First-principles data

According to r²SCAN on HSE06 geometries, a pair made of a S-on-O substitution and a W-on-Hf substitution in m-hafnium dioxide (charge 0, spin 1, on the O site with 3 Hf at a mean 2.08 Å, about C1 symmetry, nucleus: Hf with 7 O at 2.04 to 2.26 Å, 3.35 Å from the atom with the most spin) has a spin-up minus spin-down electron count in the atom's Voronoi cell of 0.006 electrons.
At the HSE06 level, a pair made of antisite C on the Si sublattice and a P-on-Si substitution in 4H-carborundum (4H polytype, charge 0, spin 1/2, on the quasi-cubic site of Si and the quasi-cubic site of Si, about C1 symmetry, nucleus: Si with 4 C at 1.88 to 1.93 Å, 3.03 Å from the atom with the most spin) (remark: this charge is never the stable one) shows a spin-up minus spin-down electron count in the atom's Voronoi cell of 0.015 electrons, a local s-channel spin population (PAW-sphere projection) of 0.002 electrons, a l = 1 component of the spin population in the atom's PAW sphere of 0.004 electrons and an integrated d spin density inside the atomic PAW sphere of 0.002 electrons.